First-principles data

Ag2NiNpO6 (R-3) / r²SCAN+U / average Bader charge of Ag: 0.83 e / average Bader charge of Ni: 1.44 e / average Bader charge of Np: 2.88 e / average Bader charge of O: -1.00 e
Ba2CuGe3 (Fmmm) / DFT-r2SCAN / average Bader charge of Ba: 1.24 e / average Bader charge of Cu: -0.28 e / average Bader charge of Ge: -0.74 e
Tl3PbU3Se8 (R-3m) / DFT-HSE06 / theoretical band-gap energy: 0.74 eV
Zr2Ru5SnSi2 (P4/mbm) / DFT-r2SCAN / Fermi-level density of states g(E_F) in the presence of SOC: 0.21 per eV per atom
Y2TiNbSi2 (P-4m2) / DFT-r2SCAN / formation energy: -0.72 eV/atom
InAsS4 (I-4) / r²SCAN+rVV10 shifted to the HSE06 gap / ordinary refractive index at 589 nm: 2.54 / n_c(589 nm): 2.49
TiMnIr6 (P4/mmm) / DFT-r2SCAN / titanium 3d density of states at the Fermi energy per eV per titanium atom: 0.41 / manganese 3d density of states at the Fermi energy per eV per manganese atom: 0.63 / iridium 5d density of states at the Fermi energy per eV per iridium atom: 0.75
KNaMnSe3 (P-1) / r²SCAN+rVV10 / average Bader volume of K: 22.1 Å^3 / average Bader volume of Na: 9.6 Å^3 / average Bader volume of Mn: 12.1 Å^3 / average Bader volume of Se: 36.7 Å^3
CuZn11Mo12O48 (P1) / r²SCAN+U / number of 3d electrons per copper atom in filled states: 9.1 / DOS-weighted average of E − E_VBM over occupied Cu 3d states: -2.99 eV / number of 3d electrons per zinc atom in filled states: 9.9 / DOS-weighted average of E − E_VBM over occupied Zn 3d states: -3.82 eV / number of 4d electrons per molybdenum atom in filled states: 3.4 / DOS-weighted average of E − E_VBM over occupied Mo 4d states: -3.76 eV
InGa8 (I4/mmm) / DFT-r2SCAN (remark: elastically unstable) / density: 6.59 g/cm³
C40H32N2O4 (P-1) / r²SCAN+rVV10 / H–O nearest-neighbor distance: 0.99 Å / H–N nearest-neighbor distance: 1.02 Å / C–H nearest-neighbor distance: 1.08 Å / nearest-neighbour C–C distance: 1.21 Å / C–O nearest-neighbor distance: 1.24 Å
PrRuSi2 (P21/m) / DFT-r2SCAN / volume-normalised absorption cross-section of a small spherical particle in water over 400–700 nm: 13 μm²/μm³ / volume-normalised absorption cross-section of a small spherical particle in water over 700–1350 nm: 6.8 μm²/μm³
Y4N2Te2S (C2/m) / DFT-r2SCAN / hole effective mass along the b axis: 0.18 m_0 / hole effective mass m_h* at 6° from [100]: 0.82 m_0 / m_h* (6° from c*): 2.6 m_0
ordered LiAg2In0.5Ga0.5 (P4/mmm) / DFT-r2SCAN / zz component of the Ag electric-field-gradient tensor in its principal axis system: -0.88 ×10²¹ V/m² / Ag-site field-gradient asymmetry parameter: 0.57 / zz component of the In electric-field-gradient tensor in its principal axis system: -2.09 ×10²¹ V/m² / In-site field-gradient asymmetry parameter: 0.00 / magnitude of e²qQ/h at the In site: 39.1 MHz / highest pure quadrupole resonance frequency of indium: 6.51 MHz
TaVGaC (P-3m1) / DFT-r2SCAN / tantalum 5d density of states at the Fermi energy per eV per tantalum atom: 0.55 / vanadium 3d density of states at the Fermi energy per eV per vanadium atom: 1.11 / gallium 4s density of states at the Fermi energy per eV per gallium atom: 0.005 / gallium 4p density of states at the Fermi energy per eV per gallium atom: 0.14 / carbon 2p density of states at the Fermi energy per eV per carbon atom: 0.062
TaNi12Sn3 (P4/mmm) / DFT-r2SCAN / width of the hyperbolic frequency range: 0.00 eV / average interband ε₂ between 800 and 2500 nm: 59
orthorhombic Ag2CrO4 / r²SCAN shifted to the HSE06 gap / n (E ∥ a, λ = 589 nm): 2.82 / refractive index for 589 nm light polarised parallel to the b-axis: 2.91 / n_c(589 nm): 2.77
Sr5As2OSe (Cmc2_1) / r²SCAN+rVV10 / rigidity modulus: 21.6 GPa / Young's modulus of elasticity: 55.1 GPa / Poisson ratio: 0.27 / density: 4.44 g/cm³ / incompressibility K: 38.6 GPa / Ranganathan–Ostoja-Starzewski anisotropy index: 0.85
Na2HPO3·5H2O (Pmn2_1) / r²SCAN+rVV10 / density of states effective mass of holes: 19 m_0 / valence-band effective DOS at room temperature: 2e+21 cm^-3 / energy separation between the two highest valence bands: 0.00 eV
Ni8PtGe2 (Immm) / DFT-r2SCAN / average Bader volume of Ni: 11.0 Å^3 / average Bader volume of Pt: 16.6 Å^3 / average Bader volume of Ge: 12.8 Å^3
MgTaCo2 (Fm-3m) / DFT-r2SCAN / volume per atom: 13.7 Å^3/atom
ZrAgSn2 (P4/nmm) / DFT-r2SCAN / zz component of the Zr electric-field-gradient tensor in its principal axis system: -0.33 ×10²¹ V/m² / Zr-site field-gradient asymmetry parameter: 0.00 / magnitude of e²qQ/h at the Zr site: 1.40 MHz / highest pure quadrupole resonance frequency of zirconium: 0.420 MHz / zz component of the Ag electric-field-gradient tensor in its principal axis system: -0.57 ×10²¹ V/m² / Ag-site field-gradient asymmetry parameter: 0.00
BaLaBi2S6 (P2_1/c) / r²SCAN+rVV10 / bulk modulus K: 54 GPa
Cs4RbNp3O12 (Immm) / r²SCAN shifted to the HSE06 gap / long-wavelength index of refraction: 1.92 / electronic dielectric constant: 3.70 / refractive index at 589 nm: 1.97 / long-wavelength birefringence: 0.028 / Δn(589 nm): 0.036 / ν_d: 28